DFT results

Crystal & Case & Functional & Remark & ε(+1/0) − E$_{VBM}$, 4H-SiC [eV] & E$_C$ − E(+1/0) for 4H-SiC [eV] & (+1/0) charge transition level above the VBM of amorphous SiO$_2$ [eV] & Thermodynamic transition level (+1/0), energy below the conduction band minimum of amorphous SiO$_2$ [eV] \\
\hline
C_i near SiO$_2$ on polar-face 4H-SiC (model 3) & interface 2, 4H-SiC (000$\bar{1}$) (C face)/amorphous SiO$_2$, d = 5.0 Å into the SiO$_2$, in the +2 charge state bonded to 1 O + 1 Si, in the -2 charge state to 1 O + 2 Si & HSE & one site in one model; a metastable level; includes a wider rearrangement of the stack; this method missed its lab check & 0.09 & 3.05 & 2.59 & 4.89 \\